{"formula": "C_i near the SiO₂/Si(001) interface in model 2", "case": "1.3 Å into the Si from interface 1, bonded to 3 Si at charge +1, bonded to 3 Si at charge -2", "xc": "HSE06 hybrid DFT", "remark": "one site in one model; one charge is only metastable; this method missed its lab check", "transition level above valence band of Si (0/-1) [eV]": 1.46, "transition level below conduction band of Si (0/-1) [eV]": -0.33, "transition level above valence band of amorphous SiO2 (0/-1) [eV]": 5.22, "transition level below conduction band of amorphous SiO2 (0/-1) [eV]": 2.25}
{"formula": "interstitial hydrogen near the Si₃N₄/Si(111) heterointerface", "case": "3.1 Å into the amorphous Si3N4 from interface 2, bonded to 2 Si at charge +1, bonded to 1 Si at charge -1", "xc": "HISS", "remark": "one site in one model; one charge is only metastable; includes a wider rearrangement of the stack; the H stays a proton, with its electrons on the stack's own atoms; not converged with the cell's size; the same calculation in HSE06 missed its lab check", "transition level above valence band of Si (+1/0) [eV]": 2.15}
{"formula": "interstitial H near the interfaces of the HfO₂/SiO₂ stack on Si(001)", "case": "2.8 Å into the amorphous SiO2 from interface 3, the second interface of SiO2 with HfO2, bonded to 1 O at charge +1, bonded to 1 Hf at charge -1", "xc": "HSE06 hybrid DFT", "remark": "one site in one model; this method missed its lab check", "transition level above valence band of Si (+1/-1) [eV]": 0.72, "transition level below conduction band of Si (+1/-1) [eV]": 0.41, "transition level above valence band of amorphous HfO2 (+1/-1) [eV]": 3.93, "transition level below conduction band of amorphous HfO2 (+1/-1) [eV]": 1.62, "transition level above valence band of amorphous SiO2 (+1/-1) [eV]": 4.53, "transition level below conduction band of amorphous SiO2 (+1/-1) [eV]": 2.94}
{"formula": "oxygen vacancy with added chlorine near the interface between HfO₂ and (001) silicon", "case": "0.3 Å into the amorphous HfO2 from interface 1, the upper (001) face of Si against HfO2", "xc": "HISS", "remark": "one site in one model; one charge is only metastable; the defect moves or rebonds away from this site; includes a wider rearrangement of the stack; the same calculation in HSE06 missed its lab check", "transition level above valence band of Si (+1/-1) [eV]": 1.58}
{"formula": "an O vacancy with added 2 H near the interface of Si4O5N2 on Si(001)", "case": "1.5 Å into the amorphous Si4O5N2 from interface 1", "xc": "TASK", "remark": "one site in one model; one charge is only metastable; the passivant doesn't stay bonded at the defect; the same calculation in HSE06 missed its lab check", "transition level above valence band of Si (+2/0) [eV]": -0.92}
{"formula": "nitrogen vacancy with added fluorine near the interface between Si₂N₂O and (001) silicon", "case": "0.2 Å into the Si from interface 1", "xc": "HSE06 hybrid DFT", "remark": "one site in one model; one charge is only metastable; this method missed its lab check", "transition level above valence band of Si (0/-1) [eV]": 1.85, "transition level above valence band of Si (0/-2) [eV]": 1.70, "transition level above valence band of Si (-1/-2) [eV]": 1.55}
{"formula": "near-interface Si vacancy in Al₂O₃/Si(001)", "case": "3.0 Å into the Si from interface 2, the lower (001) face of Si against Al2O3, at a site bonded to 4 Si", "xc": "HSE06 hybrid DFT", "remark": "one site in one model; a metastable level; includes a wider rearrangement of the stack; not converged with the cell's size; an unsure charge correction; this method missed its lab check", "transition level above valence band of Si (-3/-4) [eV]": 1.02, "transition level below conduction band of Si (-3/-4) [eV]": 0.11, "transition level above valence band of amorphous Al2O3 (-3/-4) [eV]": 4.43, "transition level below conduction band of amorphous Al2O3 (-3/-4) [eV]": 1.00}